Calculated properties

compound	space group	case	method	remark	average Fermi velocity [10⁵ m/s]
trigonal AuCuAl<sub>2</sub>	P3m1	-	GGA-PBE	-	8.513
rhombohedral AgAl<sub>3</sub>	R-3m	in the unit cell of NiAl<sub>3</sub>	LDA	doubtful	9.449